| crystal | theory | remark | k_terrace per path for hopping (T = 25 °C) [s⁻¹] | k_terrace per path for hopping (T = 100 °C) [s⁻¹] | k_terrace per path for hopping (T = 250 °C) [s⁻¹] | k_terrace per path for hopping (T = 400 °C) [s⁻¹] |
|---|---|---|---|---|---|---|
| lone Pt adatom on stepped Os(0001) at the B step (triangular microfacet) | transition-state theory on RPBE with r2SCAN+rVV10's prefactor | the same calculation in r2SCAN+rVV10 missed its lab check on barriers | 2.9e+06 | 4.4e+07 | 9.6e+08 | 5.3e+09 |